amorphous InGaZnO4 quenched at 270 K/ps, O atom (bonded to 2 In and 1 Ga; 3.69 Å from the defect) at an O vacancy holding two H (charge +2; as one H on metal and a hydroxyl; the missing O was bonded to 2 In and 1 Ga; nearest metals Ga at 1.8 Å, In at 2.4 Å, Zn at 2.9 Å, In at 3.0 Å and In at 3.7 Å) by DFT-r2SCAN (remark: such values missed their lab check; a learned potential made the glass) → nuclear quadrupole coupling constant C_Q of ¹⁷O 5.62 MHz, electric-field-gradient (EFG) asymmetry η 0.32